{"compound": "triclinic Hg₂Zn₃CdSe₆", "space_group": "P1", "method": "Stillinger-Weber (force field)", "volume [Å³ per atom]": 25.2}
{"compound": "cubic Zr₃GaC", "space_group": "Pm3̄m", "method": "HSE03", "calculated band gap [eV]": 0.00}
{"compound": "monoclinic AgAl₄", "space_group": "C2/m", "system": "on the lattice of AgZn4", "method": "HSE06 hybrid DFT", "calculated band gap [eV]": 0.00}
{"compound": "cubic strontium aluminum niobate", "space_group": "Fm3̄m", "method": "MS2", "formation energy [eV per atom]": -3.14}
{"compound": "Rb2NaNbSe4", "space_group": "I-42m", "method": "r2SCAN meta-GGA", "calculated band gap [eV]": 1.97}
{"compound": "tetragonal La₂BiO₂", "space_group": "I4/mmm", "method": "HSE06 hybrid DFT", "calculated band gap [eV]": 0.00}
{"compound": "monoclinic In₄Al₂AsPSb₄", "space_group": "C2", "system": "at 2 GPa", "method": "SevenNet-l3i5 (machine-learned potential)", "remark": "without LO-TO splitting", "highest zone-center phonon frequency [cm⁻¹]": 367}
{"compound": "tetragonal RuNiCu", "space_group": "I4mm", "method": "HSE06 hybrid DFT", "remark": "doubtful: it includes the strain energy of another functional's geometry", "formation energy [eV per atom]": 0.29}